Computed values

intermetallic SrPtAuGa2 (P4/nmm) was studied in r2SCAN meta-GGA, where its permittivity at 633 nm (ε1) equals -12 and its permittivity at 633 nm (ε2) equals 16. the lead scandium niobium oxide Pb2ScNbO6 (P21/c) was studied in r2SCAN meta-GGA, where its energy above hull equals 24 meV/atom, its cohesive energy equals 5.83 eV/atom, its density equals 8.07 g/cm³ and its formation energy with spin-orbit coupling equals -2.446 eV/atom. Al2 B2 O7 Sr1 (R-3c) was studied in GW (G0W0@r2SCAN), where its calculated least direct gap equals 8.16 eV, its quasiparticle weight at valence top equals 0.80, its quasiparticle weight at conduction bottom equals 0.88, its calculated band gap with spin-orbit coupling equals 8.15 eV and its calculated least direct gap with spin-orbit coupling equals 8.15 eV. Within HSE06 hybrid DFT, As1 Ba1 F1 Mn1 (P4/nmm) is found to have a calculated band gap of 1.87 eV. Within r2SCAN+rVV10, C18H9BF10N2 (P-1) is found to have a volume of 9.9 Å³ per atom. Within r2SCAN meta-GGA, CsCmW2O8 (C2/c) is found to have an electrons per atom (filled shells, Cs 5p) of 5.9, a band centre from the valence band top (filled shells, Cs 5p) of -5.84 eV, an electrons per atom (filled shells, Cm 6d) of 1.1, a band centre from the valence band top (filled shells, Cm 6d) of -3.11 eV, an electrons per atom (filled shells, Cm 5f) of 7.1 and a band centre from the valence band top (filled shells, Cm 5f) of -0.50 eV. SrIn4S7 (Pmmn) was studied in r2SCAN+rVV10, where its energy of formation equals -0.99 eV per atom. Within r2SCAN+rVV10, C8H4Br2O2 (C2/c) is found to have an energy above hull of 384 meV/atom, a cohesive energy of 5.03 eV/atom and a density of 2.39 g/cm³. intermetallic Mg2PdAl (P63/mmc) was studied in r2SCAN meta-GGA, where its reflectance (450 nm) equals 48 %, its reflectance (550 nm) equals 64 %, its reflectance (633 nm) equals 63 % and its reflectance (650 nm) equals 62 %. Within r2SCAN+U, the lithium lead tungsten fluoride LiPbWF8 (I-4) is found to have a nearest neighbours (Li–F) of 1.89 Å, a nearest neighbours (W–F) of 1.98 Å and a nearest neighbours (Pb–F) of 2.48 Å. the zirconium copper germanide Zr4CuGe (I422) was studied in r2SCAN meta-GGA, where its width of hyperbolic range equals 0.00 eV and its mean interband ε2 from 800 to 2500 nm equals 42. K4 S6 Si1 Sn1 (P1) was studied in HSE06 hybrid DFT, where its calculated band gap equals 3.59 eV. Within r2SCAN+rVV10, the thallium copper thorium selenide TlCuThSe3 (Cmcm) is found to have a nearest neighbours (Cu–Se) of 2.44 Å, a nearest neighbours (Th–Se) of 2.89 Å and a nearest neighbours (Tl–Se) of 3.32 Å. Within r2SCAN+rVV10, LaAmI4 (C2/c) is found to have a nearest neighbours (Am–I) of 3.28 Å and a nearest neighbours (La–I) of 3.29 Å. intermetallic Ti2TaNb (P4/mmm) was studied in r2SCAN meta-GGA, where its quadrupole coupling size (Ta) equals 236 MHz, its highest NQR line (Ta) equals 50.6 MHz, its field gradient Vzz (Nb) equals -1.53 ×10²¹ V/m², its field gradient's asymmetry (Nb) equals 0.00, its quadrupole coupling size (Nb) equals 11.9 MHz and its highest NQR line (Nb) equals 1.98 MHz. Nd3Si2S8I (C2/c) was studied in r2SCAN meta-GGA, where its electron density of states mass equals 2.6 m_e, its effective density of conduction states at 300 K equals 1.1e+20 per cm³, its distance to the next conduction band equals 0.00 eV, its hole mass equals 1.4 m_e, its hole density of states mass equals 1.7 m_e and its effective density of valence states at 300 K equals 5.7e+19 per cm³. Within r2SCAN meta-GGA, TlHPO3 (P21/c) is found to have a mean electron mass of 0.82 electron masses. intermetallic SrCa2Pd2Pt7 (R-3m) was studied in r2SCAN meta-GGA, where its absorption of a small sphere in water (400 to 700 nm) equals 18 μm²/μm³ and its absorption of a small sphere in water (700 to 1350 nm) equals 4.1 μm²/μm³. the europium silver tin sulfide EuAg2SnS4 (I222) was studied in r2SCAN meta-GGA, where its mean Bader charge (Ag) equals 0.39 e, its mean Bader charge (Eu) equals 1.57 e, its mean Bader charge (Sn) equals 1.58 e and its mean Bader charge (S) equals -0.98 e. the yttrium magnesium antimonide Y6Mg5Sb (Cmmm) was studied in r2SCAN meta-GGA, where its electrons per atom (filled shells, Y 4d) equals 2.5, its band centre from the Fermi level (filled shells, Y 4d) equals -1.26 eV, its electrons per atom (filled shells, Sb 5s) equals 1.5, its band centre from the Fermi level (filled shells, Sb 5s) equals -9.92 eV, its electrons per atom (filled shells, Sb 5p) equals 3.9 and its band centre from the Fermi level (filled shells, Sb 5p) equals -3.21 eV. the calcium aluminum iridium oxide CaAlIrO6 (P-31c) was studied in r2SCAN meta-GGA, where its bulk over shear modulus equals 2.22, its longitudinal sound speed equals 5.84 km/s, its transverse sound speed equals 3.09 km/s, its mean sound speed equals 3.46 km/s, its Debye temperature equals 448 K and its minimum lattice thermal conductivity equals 1.3 W/(m K). Within r2SCAN meta-GGA, intermetallic MgCu4ZnAl2 (P4/mmm) is found to have a field gradient Vzz (Mg) of -0.27 ×10²¹ V/m², a field gradient's asymmetry (Mg) of 0.00, a quadrupole coupling size (Mg) of 1.31 MHz, a highest NQR line (Mg) of 0.392 MHz, a field gradient Vzz (Cu) of 0.31 ×10²¹ V/m² and a field gradient's asymmetry (Cu) of 0.72. Within r2SCAN meta-GGA, Hf2 N2 O1 (P1) is found to have an elastic constant (C44) of 110 GPa, an elastic constant (C55) of 106 GPa, an elastic constant (C66) of 107 GPa, an elastic constant (C14) of 2.4 GPa, an elastic constant (C15) of 0.2 GPa and an elastic constant (C16) of -1.2 GPa. Within r2SCAN shifted to the HSE06 gap, the cadmium zinc sulfide CdZnS2 (P-4m2) is found to have a refractive index at long wavelengths of 2.30, an electronic permittivity of 5.27, a refractive index at 589 nm of 2.43, a birefringence at long wavelengths of 0.019, a birefringence at 589 nm of 0.014 and an onset of direct absorption at 1 per μm of 2.58 eV. the lithium manganese iodide Li2MnI5 (Cm) was studied in r2SCAN+U+rVV10, where its volume equals 34.1 Å³ per atom. As1 Cs2 Na1 S4 (C2/m) was studied in r2SCAN+SOC, where its valence spin splitting equals 0.00 meV, its valence spin splitting coefficient α equals 0.00 eV Å, its conduction spin splitting equals 0.00 meV and its conduction spin splitting coefficient α equals 0.00 eV Å. Within HSE06 hybrid DFT, the sodium chromium niobium sulfide Na3Cr3NbS8 (R-3m) is found to have a calculated least direct gap of 1.26 eV. Rb3Na2I3Cl2 (I4/mmm) was studied in r2SCAN+rVV10, where its hole mass (in the ab plane) equals 1.9 m_e and its hole mass (along c) equals 45 m_e. Within r2SCAN meta-GGA, intermetallic Ag4In (I4/m) is found to have an energy of formation of -0.04 eV per atom. VWCr (I4mm) was studied in r2SCAN meta-GGA, where its mean Bader basin volume (V) equals 10.5 Å³, its mean Bader basin volume (W) equals 17.9 Å³ and its mean Bader basin volume (Cr) equals 12.0 Å³. Within r2SCAN meta-GGA, La8Ni2Ir (C2/m) is found to have a states at Fermi level with spin-orbit coupling of 0.91 per eV per atom and a cohesive energy with spin-orbit coupling of 4.48 eV/atom. Within r2SCAN+rVV10, Cl2 I2 Rb2 Sr1 (I4/mmm) is found to have a field gradient Vzz (Cl) of -1.12 ×10²¹ V/m², a field gradient's asymmetry (Cl) of 0.17, a quadrupole coupling size (Cl) of 2.20 MHz and a highest NQR line (Cl) of 1.11 MHz.